Computed values

[DFT (r2SCAN)] amorphous In-Ga-Zn oxide (In:Ga:Zn = 5:1:3), O atom (bonded to 1 In, 1 Ga and 1 Zn at 1.82 to 2.17 Å) (the higher in coupling of 2 such), defect-free, quenched sample 6 (remark: such values missed their lab check; a learned potential made the glass): quadrupole coupling C_Q of ¹⁷O = 5.78 MHz, field-gradient asymmetry η = 0.10
[RPBE ΔSCF on r²SCAN+rVV10 geometries] bare (100) face of TiN, Si atom (in H6NSi2; bonded to 3 H and N; one of 2 alike) of the adsorbed product of the step SiH3(NSi2H6) → SiH3* + NSi2H6*, adsorbate coverage of 0.86 per nm² (remark: its lab check passed, but had no case like this; the program warned about the relaxation's electronic state; the product may have lower forms): core-level Si 2p3/2 binding energy (from the Fermi level, calibrated to one measured line) = 101.62 eV
[r²SCAN+rVV10 on rescaled rev-vdW-DF2 geometries] a layer of atomic F on the stepped Ir(211) surface, 5.5 F atoms/nm² (remark: the same calculation in rev-vdW-DF2 missed its lab check on pure metals): mean adsorption energy per F atom (F taken from gaseous HF minus ½ H2, negative if exothermic) = -0.29 eV
[HISS] Si(001)/Si4O5N2 interface, Si dangling bond (backed by three Si, a model of the Pb1 centre) with added S near the interface, located in Si, interface 2 at a distance of 1.1 Å (remark: one site in one model; the site was built around H, so may be tight; a lower structure may be missing; the passivant also bonds to other atoms; not checked against measurements): passivation reaction energy (negative if exothermic) exchanging atoms with orthorhombic S8 (Fermi level at mid-gap of Si) = 0.27 eV, passivation reaction energy (negative if exothermic) from H2S, releasing H2 (Fermi level at mid-gap of Si) = 0.77 eV